Computed values

Formula; Space group; Case; Functional; Remark; Result
Rb2YScS4; -; (11-20)-oriented slab, thickness ~8 Å, Na replacing the outermost Rb atoms; HSE06; -; calculated E_g 3.46 eV
triclinic B5P2AsSb2; P1; -; HSE06; -; "hole effective mass (harmonic mean over directions) 0.320 m_0; polycrystalline shear modulus in the Voigt-Reuss-Hill approximation 129.8 GPa; VRH Young's modulus 297.1 GPa; ν_H 0.145; H_V (empirical estimate) 19.59 GPa; longitudinal sound speed in the polycrystalline material 7.846 km s⁻¹"
(1 0 0) tetragonal TiNb3C2N2 surface; I4/mmm; 8.8 Å thick film; r2SCAN; -; specific surface energy 1.52 J m⁻²
ScSbSe2Te; -; 2D form; r2SCAN; -; "lattice parameter a 4.002 Å; unit-cell edge length b 10.85 Å; out-of-plane distance between the outermost atoms 6.950 Å"
monoclinic MnCoFe4Pt2Pd2Ni2; Pm; -; PBEsol; -; "ρ 11.65 g/cm³; mean NN distance 2.536 Å; lattice parameter a 4.466 Å; unit-cell edge length b 2.642 Å; c-axis length 12.78 Å; lattice angle β of the conventional cell 90.55 °"
(11-20) hexagonal LiBeAs surface; P63mc; 9.6 Å thick film; PBEsol+D3(BJ); doubtful: it includes the strain energy of another functional's geometry; specific surface energy 1.49 J m⁻²
orthorhombic Cd4SSe2Te; Pma2; -; HSE06; -; "calculated max. energy gap near E_F 1.266 eV; calculated highest occupied to lowest unoccupied eigenvalue gap 1.266 eV"
hafnon (hafnium silicate); -; neutral Va_Hf, 36 atoms per supercell, pure elements as reference; SevenNet-l3i5+D3(BJ) (machine-learned potential); -; defect formation enthalpy ΔH_f 18.02 eV